DFT results

With r²SCAN on HSE06 geometries, we obtain for C on O's site next to F on O's site in bixbyite In2O3 (space group Ia-3) (charge 0, spin 1/2, about C1 symmetry, nucleus: In with 1 C at 2.11 Å and 4 O at 2.14 to 2.28 Å, 2.11 Å from the atom with the most spin) (remark: this charge is never the stable one) an indium-115 quadrupole coupling constant eQV_zz/h of -434 MHz and a spin density integrated over the atom's Voronoi cell of 0.005 electrons.